Task: estimate the r2SCAN result for FeSc2O4(OH) (space group Cc).
Answer: V/N 11.5 Å^3/atom

Q: What does r2SCAN give for Rb₂HgMnCl₆ (space group Fm-3m)?
A: The total magnetic moment per atom is 0.00 μB/atom.

Q: What does r2SCAN give for KFeCoAs₂ (space group I-4m2)?
A: The V/N is 20.8 Å^3/atom.

Task: estimate the HSE06, on the structure from r2SCAN, of the electrons alone, at long wavelengths result for Li₂ThN₂ (space group P-3m1).
Answer: refractive index n (HSE06) 2.430 and HSE06 birefringence 0.346